Relaxed structures from a DFT study of a free-standing 0.95 nm diameter [110] nanowire of Al2Sc (Fd-3m); 21 atoms per repeat

They can include metastable forms, forms that only their symmetry keeps from distorting, and reference structures, such as a clean host or a free molecule. Many lattices were held, and may come from another functional.

A wire (14 Al and 7 Sc atoms), relaxed in PBEsol:
21
Lattice="5.3436 0 0 0 20 0 0 -10 17.3205" pbc="T F F"
Sc 2.672 4.427 5.194
Al 0 2.936 5.412
Al 2.672 7.293 5.51
Sc 0 6.072 6.147
Sc 2.672 1.569 6.234
Al 1.313 3.629 7.691
Al 4.031 3.629 7.691
Al 1.327 8.197 7.745
Al 4.017 8.197 7.745
Al 0 1.25 7.796
Al 2.672 5.945 7.751
Sc 2.672 1.54 9.275
Sc 0 5.836 9.251
Al 2.672 4.457 9.854
Al 0 8.88 9.888
Sc 2.672 7.507 10.433
Sc 0 2.987 10.509
Al 2.672 2.794 11.872
Al 0 7.451 11.909
Al 1.327 5.202 11.979
Al 4.017 5.202 11.979

A wire (14 Al and 7 Sc atoms), relaxed in r2SCAN:
21
Lattice="5.3436 0 0 0 20 0 0 -10 17.3205" pbc="T F F"
Sc 2.672 4.428 5.165
Al 0 2.924 5.412
Al 2.672 7.308 5.517
Sc 0 6.085 6.135
Sc 2.672 1.538 6.215
Al 1.313 3.624 7.687
Al 4.031 3.624 7.687
Al 2.672 5.945 7.749
Al 1.329 8.207 7.744
Al 4.015 8.207 7.744
Al 0 1.245 7.787
Sc 2.672 1.515 9.287
Sc 0 5.842 9.256
Al 2.672 4.456 9.855
Al 0 8.878 9.891
Sc 2.672 7.522 10.442
Sc 0 2.981 10.527
Al 2.672 2.807 11.885
Al 0 7.453 11.906
Al 1.329 5.206 11.988
Al 4.015 5.206 11.988

A wire (14 Al and 7 Sc atoms, spin-polarized), relaxed in r2SCAN:
21
Lattice="5.3436 0 0 0 20 0 0 -10 17.3205" pbc="T F F"
Sc 2.672 4.422 5.148
Al 0 2.941 5.413
Al 2.672 7.323 5.523
Sc 2.672 1.52 6.201
Sc 0 6.054 6.181
Al 1.312 3.622 7.687
Al 4.032 3.622 7.687
Al 2.672 5.945 7.741
Al 1.338 8.255 7.719
Al 4.005 8.255 7.719
Al 0 1.252 7.804
Sc 2.672 1.498 9.289
Sc 0 5.857 9.265
Al 0 8.852 9.84
Al 2.672 4.449 9.858
Sc 2.672 7.498 10.426
Sc 0 3.016 10.481
Al 2.672 2.819 11.897
Al 0 7.398 11.898
Al 1.338 5.2 12.043
Al 4.005 5.2 12.043
